DFT results

Ga3NP2 (#119) by SCAN → calculated VBM–CBM gap 0.63 eV
AgHg3Nb6 (#38) by r²SCAN → formation enthalpy 0.10 eV per atom
Mg2Pd3Zn(101) surface (#123), 11.4 Å film by LDA (remark: doubtful) → DOS within ~0.2 eV of E_F 0.340 states/eV per atom
AsSc4Te3 (#139), I incorporated on the Te sublattice (site 1 of 2), 1 in 12 by r2SCAN+SOC → DOS within ~0.4 eV of E_F 0.632 states/eV per atom
La3Zn2(110) surface (#139), 7.9 Å film by LDA (remark: doubtful: it includes the strain energy of another functional's geometry) → surface formation energy 0.90 J/m^2
BiMgRb (#129) by evGW0@PBEsol → calculated largest energy gap near the Fermi level 0.715 eV, calculated gap between the highest occupied and lowest unoccupied levels 0.715 eV
SnTe3 (P4/mmm), (110) surface, 12.6 Å film by MS-PBEl (remark: doubtful) → E_vac − E_F 4.38 eV
HfMoO4(100) surface (#65), 10.0 Å film by HSE06 → DOS within ~0.2 eV of E_F 0.092 states/eV per atom, spin polarisation near the Fermi level 99.91 %, largest local spin magnetic moment μ_spin 1.544 μ_B